Calculations on monoclinic VSrCsI₆ in No. 5 with r²SCAN+U+rVV10 shifted to the HSE06 gap yield a calculated absorption onset energy minus bandgap of 0.05 eV, a direct absorption edge (α = 10 μm⁻¹) of 3.56 eV, a direct optical absorption coefficient α at λ = 589 nm of 0.00 per μm and an ideal PCE at 0.5 μm absorber thickness (direct transitions only) of 18.6 %.
Calculations on tetragonal Bi₅AuBa₈ in No. 82 with r²SCAN+rVV10 shifted to the HSE06 gap yield a calculated absorption onset energy minus bandgap of 0.15 eV, a direct absorption edge (α = 10 μm⁻¹) of 1.37 eV, a direct optical absorption coefficient α at λ = 589 nm of 30 per μm and an ideal PCE at 0.5 μm absorber thickness (direct transitions only) of 27.8 %.
With r²SCAN shifted to the HSE06 gap, we obtain for orthorhombic TiCrZnS₄ in No. 74 a calculated absorption onset energy minus bandgap of 0.21 eV, a direct absorption edge (α = 10 μm⁻¹) of 1.81 eV, a direct optical absorption coefficient α at λ = 589 nm of 20 per μm and an ideal PCE at 0.5 μm absorber thickness (direct transitions only) of 24.2 %.
Calculations on Cs2SnBr2Cl2 in I4/mmm with r²SCAN+rVV10 shifted to the HSE06 gap yield a calculated absorption onset energy minus bandgap of 0.00 eV, a direct absorption edge (α = 10 μm⁻¹) of 2.94 eV, a direct optical absorption coefficient α at λ = 589 nm of 7.9 per μm and an ideal PCE at 0.5 μm absorber thickness (direct transitions only) of 22.7 %.
With r²SCAN shifted to the HSE06 gap, we obtain for monoclinic ErPm₂Li₃Se₆ in No. 12 (remark: 4f levels left out) a calculated absorption onset energy minus bandgap of 1.06 eV, a direct absorption edge (α = 10 μm⁻¹) of 3.37 eV, a direct optical absorption coefficient α at λ = 589 nm of 0.00 per μm and an ideal PCE at 0.5 μm absorber thickness (direct transitions only) of 1.8 %.
With r²SCAN+rVV10 shifted to the HSE06 gap, we obtain for monoclinic LaSe₂F in No. 6 a calculated absorption onset energy minus bandgap of 0.17 eV, a direct absorption edge (α = 10 μm⁻¹) of 3.64 eV, a direct optical absorption coefficient α at λ = 589 nm of 1.3 per μm and an ideal PCE at 0.5 μm absorber thickness (direct transitions only) of 23.9 %.
With r²SCAN+U shifted to the HSE06 gap, we obtain for monoclinic RuCoLa₂O₆ in No. 14 a calculated absorption onset energy minus bandgap of 0.05 eV, a direct absorption edge (α = 10 μm⁻¹) of 3.39 eV, a direct optical absorption coefficient α at λ = 589 nm of 3.2 per μm and an ideal PCE at 0.5 μm absorber thickness (direct transitions only) of 21.8 %.
With r²SCAN shifted to the HSE06 gap, we obtain for monoclinic RhAsP in No. 14 a calculated absorption onset energy minus bandgap of 0.58 eV, a direct absorption edge (α = 10 μm⁻¹) of 1.27 eV, a direct optical absorption coefficient α at λ = 589 nm of 32 per μm and an ideal PCE at 0.5 μm absorber thickness (direct transitions only) of 11.0 %.
With r²SCAN+rVV10 shifted to the HSE06 gap, we obtain for orthorhombic Sn₂Cs₃Br₃Cl₄ in No. 71 a calculated absorption onset energy minus bandgap of 0.00 eV, a direct absorption edge (α = 10 μm⁻¹) of 2.27 eV, a direct optical absorption coefficient α at λ = 589 nm of 5.6 per μm and an ideal PCE at 0.5 μm absorber thickness (direct transitions only) of 33.2 %.
With r²SCAN+rVV10 shifted to the HSE06 gap, we obtain for rhombohedral BeTe (beryllium telluride) in No. 166 a calculated absorption onset energy minus bandgap of 1.37 eV, a direct absorption edge (α = 10 μm⁻¹) of 4.33 eV, a direct optical absorption coefficient α at λ = 589 nm of 0.00 per μm and an ideal PCE at 0.5 μm absorber thickness (direct transitions only) of 0.2 %.
With r²SCAN shifted to the HSE06 gap, we obtain for RbIrF5 in C2/c a calculated absorption onset energy minus bandgap of 0.50 eV, a direct absorption edge (α = 10 μm⁻¹) of 3.79 eV, a direct optical absorption coefficient α at λ = 589 nm of 0.00 per μm and an ideal PCE at 0.5 μm absorber thickness (direct transitions only) of 5.2 %.
With r²SCAN shifted to the HSE06 gap, we obtain for rhombohedral PtLa₆O₁₂ in No. 148 a calculated absorption onset energy minus bandgap of 0.02 eV, a direct absorption edge (α = 10 μm⁻¹) of 1.18 eV, a direct optical absorption coefficient α at λ = 589 nm of 27 per μm and an ideal PCE at 0.5 μm absorber thickness (direct transitions only) of 28.7 %.